Crystal & Symmetry & Case & Functional & Remark & γ$_{surf}$ [J/m²] \\
\hline
Na$_6$AsBi(11$\bar{2}$0) & #187 & 7.9 Å film & optPBE-vdW & doubtful: it includes the strain energy of another functional's geometry & 0.45 \\
Mg$_2$C (dimagnesium carbide) & #225 & (1 1 0) surface plane, 7.7 Å film & DFT (r2SCAN) & - & 1.47 \\
ZrZn$_2$Ge$_2$(0 0 1) & #63 & 5.7 Å film & PET-OMAD-S (machine-learned potential) & - & 1.46 \\
AlIrMn$_2$(1 1 0) & #216 & 6.2 Å film & DFT-PBEsol & - & 2.84 \\
GaZn$_2$Au(1 1 0) & #123 & 9.8 Å film & DFT (r2SCAN) & - & 0.47 \\
In$_2$AgAu$_8$(0 0 1) & #71 & 17.7 Å film & DFT-PBEsol & - & 1.03 \\
Ni$_2$MgSi$_2$(1 0 0) & #139 & 7.6 Å film & MACE-MPA-0 (machine-learned potential) & - & 1.26 \\
CoIr$_5$(10$\bar{1}$0) & #189 & 4.0 Å film & DFT (r2SCAN) & not the ground state; doubtful: it includes the strain energy of another functional's geometry & 2.88 \\
Al$_4$CuIr$_5$(1 1 0) & #123 & 8.4 Å film & HISS & doubtful: it includes the strain energy of another functional's geometry & 2.67 \\
Nb$_3$TaTi$_2$(0 1 0) & #2 & 10.7 Å film & r2SCAN-L & doubtful: it includes the strain energy of another functional's geometry & 2.25 \\
ZnHg$_2$Cd$_2$S$_5$(0 1 0) & #8 & 6.1 Å film & SOGGA & doubtful: it includes the strain energy of another functional's geometry & 0.38 \\
Hg2Zn3Se4Te & R3m & (010) surface, 6.3 Å film & hybrid DFT (HSE06) & - & 0.24 \\
Ti$_2$ZrHfAs$_2$(1 0 0) & #107 & 7.5 Å film & DFT (r2SCAN) & - & 1.99 \\
Ta2W3Mo2 & R-3m & (10-11) surface, 11.4 Å film & r2SCAN+SOC & - & 3.55 \\
AuPtCa$_2$(0 1 0) & #38 & 5.8 Å film & r2SCAN+D3(BJ)-ATM & - & 1.14 \\
Pt$_2$TiZrSi$_2$(0 1 0) & #26 & 14.9 Å film & DFT-PBEsol & - & 2.51 \\
Sc$_3$SeS$_2$(0 0 1) & #71 & 5.6 Å film & hybrid DFT (HSE06) & doubtful: it includes the strain energy of another functional's geometry & 1.17 \\
OsK$_2$RbO$_4$(1 0 0) & #119 & 12.7 Å film & DFT (r2SCAN) & doubtful: the reference from which the result counts may be unsound & 0.48 \\
InCu$_8$(1 0 0) & #139 & 15.5 Å film & HSE03 & doubtful: it includes the strain energy of another functional's geometry & 1.39 \\
Au$_2$RhSc(1 0 0) & #139 & 9.7 Å film & HSE12 & doubtful: it includes the strain energy of another functional's geometry & 1.76 \\
BaNiSb & P213 & (001) surface, 13.6 Å film & vdW-DF3-opt2 & doubtful: it includes the strain energy of another functional's geometry & 0.74 \\
ZrCu$_2$S$_3$(1 1 0) & #12 & 10.9 Å film & DFT (r2SCAN) & - & 0.60 \\
AlIn$_4$As$_5$(1 0 0) & #82 & 14.2 Å film & MACE-MPA-0+D3(BJ) (machine-learned potential) & - & 0.90 \\
NiPd$_2$(0 0 1) & #139 & 21.8 Å film & hybrid DFT (HSE06) & doubtful: it includes the strain energy of another functional's geometry & 1.37 \\